DFT results

r2SCAN+D3 gives Mo4BS8Br3 [P-6] a density of 4.27 g/cm³ and an energy above competing phases of 18 meV/atom.
PBEsol with the coupling to phonons gives MgCu₃H [Pm3̄m] a Sommerfeld coefficient γ of 4.99 mJ/(mol K²).
HSE06, without spin-orbit coupling gives Ca₄MgAl₁₀C₁₀ [P3̄m1] a calculated band gap in the photodiode of 1.63 eV.
r2SCAN+rVV10 predicts that InTe [Fm3̄m] has a plasma frequency along a of 6.77 eV, a plasma frequency along b of 6.77 eV, a plasma frequency along c of 6.77 eV and a highest plasma frequency of any direction of 6.77 eV.
DFT-r2SCAN predicts that CaCu₂Si₂ [I4/mmm] (spin-orbit: if heavy) has a resistivity at 300 K of a square wire 8 nm wide in r2SCAN, with any correction for spin-orbit coupling of 17.4 μΩ cm.
DFT-r2SCAN predicts that LuS2 [C2/m] has a volume of 23.5 Å³/atom.
r2SCANh predicts that MgTiMoO₆ [P2₁2₁2] has a calculated band gap of 3.56 eV.
As measured, WSe2 (P63/mmc) has a formation enthalpy of -185.5 kJ/mol (powder, 298.15 K, fluorine combustion calorimetry). HSE06+D3 predicts that WSe2 [R3m] has a formation energy of -0.63 eV/atom.